Simulation summary

Ba$_{2}$HfZrN$_{4}$ in P4mm, #99; DFT (r2SCAN); NN Hf–N separation 1.98 Å; NN Zr–N separation 1.99 Å; NN Ba–N separation 2.73 Å
Y4Sc5 in Fmmm; DFT (r2SCAN); d$_{NN}$(Sc–Sc) 3.26 Å; NN Y–Sc separation 3.27 Å
FeRuIr2 in I4/mmm; DFT (r2SCAN); NN Fe–Ru separation 2.67 Å; d$_{NN}$(Ir–Ir) 2.67 Å
CaFeSn$_{2}$O$_{6}$ in P4$_{2}$/nmc, #137; r²SCAN+U; NN Sn–O separation 2.04 Å; NN Fe–O separation 2.05 Å; NN Ca–O separation 2.35 Å
Ni$_{2}$Pd$_{4}$As$_{3}$ in Amm2, #38; DFT (r2SCAN); NN Ni–As separation 2.34 Å; NN Pd–As separation 2.49 Å
Rb$_{8}$SnO$_{6}$ in P6$_{3}$cm, #185; r²SCAN+rVV10; NN Sn–O separation 1.97 Å; NN Rb–O separation 2.75 Å
NiCu5 in C2/m; DFT (r2SCAN); d$_{NN}$(Cu–Cu) 2.50 Å; NN Ni–Cu separation 2.51 Å
SrMgZn$_{4}$ in F$\bar{4}$3m, #216; DFT (r2SCAN); d$_{NN}$(Zn–Zn) 2.73 Å; NN Mg–Zn separation 3.21 Å; NN Sr–Zn separation 3.21 Å